Task: estimate the r²SCAN+rVV10 result for the reaction 1/2 S2(g) → S(surface) on clean Au(100) surface after uptake of 8.9 S atoms/nm² (1.34 nm² slab cell) (remark: this method missed its lab check; a rebuilt layer, which a real surface needn't reach).
Answer: mean differential reaction energy over the range from zero to this coverage -1.06 eV and mean differential reaction energy over the coverage step from 5.9 per nm² to this coverage -0.63 eV

Q: What does PBEsol give for the band of the symmetric C-H stretch of CH3 bonded to O (3 modes per cell) at the reacting site after the step O-H* + Si(nPr)(OMe)3 → O-Si(OMe)3* + C3H8 on Q³ α-cristobalite SiO$_{2}$(101) surface (4.9 SiOH nm⁻²) (1.6 nm² per periodic cell) (remark: not checked against measurements; the product may have lower forms)?
A: The integrated IR absorption intensity per cell, polarised along the surface normal is 39 km/mol.